Calculations on an In atom (neighbours O at 2.10, 2.10, 2.12, 2.19 and 2.23 Å; nearest metal Zn at 2.98 Å; 3.66 Å from the defect) at an O vacancy holding one H (charge 0; as H on metal; the missing O was bonded to 1 In, 1 Ga and 1 Zn; nearest metals Zn at 1.9 Å, In at 2.3 Å, Ga at 3.2 Å, In at 3.7 Å and In at 3.8 Å) in InGaZnO4 in a low-density amorphous state at 5.24 g/cm³ with DFT (r2SCAN) (remark: not checked against measurements; a learned potential made the glass; it may ionize in a larger cell; this method's Ga and In couplings were 30 to 70% too small in two measured radicals; the isotropic part lacks core polarization; this form is never the stable one in HSE06) yield a Fermi contact term for ¹¹⁵In of 474 MHz, a weakest principal hyperfine coupling to the indium-115 nucleus of 471 MHz, a ¹¹⁵In hyperfine interaction along the principal axis of second-strongest coupling of 471 MHz and a largest-magnitude principal value of the ¹¹⁵In hyperfine tensor of 481 MHz.